Simulation summary

Crystal, Symmetry, Method, Bulk elastic modulus [GPa]
Sm2Hg2W3O12(SO4), P1, r²SCAN+rVV10, 35